Computed values

Q: What does r2SCAN+rVV10 give for CsNaMg₂P₂ (space group #99)?
A: The electron effective mass m_n* (density of states) is 0.25 m0, the electron effective density of states (Nc) at 300 K is 3.1e+18 cm^-3, the spacing of the two lowest CBs is 0.94 eV, the hole effective mass is 0.92 m0, the valence-band density-of-states effective mass is 3.2 m0 and the 300 K effective density of valence-band states N_V is 1.4e+20 cm^-3.

Q: What does r2SCAN+rVV10 give for Cs₂(O₂)Cl (space group #12)?
A: The electron effective mass m_n* (density of states) is 6.4 m0, the electron effective density of states (Nc) at 300 K is 4.1e+20 cm^-3, the energy of the next same-spin conduction band above the lowest conduction band is 3.40 eV, the opposite-spin CB edge relative to the overall CB minimum is 3.12 eV, the hole effective mass is 7.6 m0 and the valence-band density-of-states effective mass is 6.3 m0.

Task: estimate the r2SCAN+U result for SrMoO3 (space group Ibam).
Answer: electron effective mass m_n* (density of states) 7.0 m0, electron effective density of states (Nc) at 300 K 4.6e+20 cm^-3, energy of the next same-spin conduction band above the lowest conduction band 0.00 eV, hole effective mass 2.8 m0, valence-band density-of-states effective mass 5.7 m0 and 300 K effective density of valence-band states N_V 3.4e+20 cm^-3

Q: What does r²SCAN give for CuNbS₂ (space group #194)?
A: The electron effective mass m_n* (density of states) is 1.1 m0, the electron effective density of states (Nc) at 300 K is 2.9e+19 cm^-3, the spacing of the two lowest CBs is 1.17 eV, the hole effective mass is 0.66 m0, the valence-band density-of-states effective mass is 2.6 m0 and the 300 K effective density of valence-band states N_V is 1.1e+20 cm^-3.

Q: What does r²SCAN give for TiP2O7 (space group Pa-3)?
A: The electron effective mass m_n* (density of states) is 3.3 m0, the electron effective density of states (Nc) at 300 K is 1.5e+20 cm^-3, the spacing of the two lowest CBs is 0.00 eV, the hole effective mass is 9.6 m0, the valence-band density-of-states effective mass is 21 m0 and the 300 K effective density of valence-band states N_V is 2.5e+21 cm^-3.

Q: What does r²SCAN give for CaH₂P₄O₁₂ (space group #14)?
A: The electron effective mass m_n* (density of states) is 0.55 m0, the electron effective density of states (Nc) at 300 K is 1e+19 cm^-3, the spacing of the two lowest CBs is 1.21 eV, the hole effective mass is 11 m0, the valence-band density-of-states effective mass is 9.5 m0 and the 300 K effective density of valence-band states N_V is 7.3e+20 cm^-3.

Task: estimate the r²SCAN result for SrPdF6 (space group R-3).
Answer: electron effective mass m_n* (density of states) 11 m0, electron effective density of states (Nc) at 300 K 9.5e+20 cm^-3, spacing of the two lowest CBs 0.00 eV, hole effective mass 6.5 m0, valence-band density-of-states effective mass 15 m0 and 300 K effective density of valence-band states N_V 1.5e+21 cm^-3

Q: What does r²SCAN give for Cs₃BeF₅ (space group #140)?
A: The electron effective mass m_n* (density of states) is 0.46 m0, the electron effective density of states (Nc) at 300 K is 7.8e+18 cm^-3, the spacing of the two lowest CBs is 0.85 eV, the hole effective mass is 2.7 m0, the valence-band density-of-states effective mass is 17 m0 and the 300 K effective density of valence-band states N_V is 1.7e+21 cm^-3.

Task: estimate the r2SCAN+rVV10 result for C13H17NO4S (space group P21).
Answer: electron effective mass m_n* (density of states) 12 m0, electron effective density of states (Nc) at 300 K 1.1e+21 cm^-3, spacing of the two lowest CBs 0.00 eV, hole effective mass 30 m0, valence-band density-of-states effective mass 13 m0 and 300 K effective density of valence-band states N_V 1.1e+21 cm^-3

Q: What does r²SCAN give for KNaSiF₆ (space group #62)?
A: The electron effective mass m_n* (density of states) is 0.59 m0, the electron effective density of states (Nc) at 300 K is 1.1e+19 cm^-3, the spacing of the two lowest CBs is 1.45 eV, the hole effective mass is 14 m0, the valence-band density-of-states effective mass is 16 m0 and the 300 K effective density of valence-band states N_V is 1.7e+21 cm^-3.

Task: estimate the r2SCAN+U+rVV10 result for RbMnPdCl₆ (space group #8).
Answer: electron effective mass m_n* (density of states) 3.1 m0, electron effective density of states (Nc) at 300 K 1.4e+20 cm^-3, energy of the next same-spin conduction band above the lowest conduction band 0.74 eV, hole effective mass 0.87 m0, valence-band density-of-states effective mass 3.6 m0 and 300 K effective density of valence-band states N_V 1.7e+20 cm^-3

Q: What does r²SCAN give for CaLa2PtO6 (space group P21/c)?
A: The electron effective mass m_n* (density of states) is 5.1 m0, the electron effective density of states (Nc) at 300 K is 2.8e+20 cm^-3, the spacing of the two lowest CBs is 0.00 eV, the hole effective mass is 2.9 m0, the valence-band density-of-states effective mass is 5.4 m0 and the 300 K effective density of valence-band states N_V is 3.1e+20 cm^-3.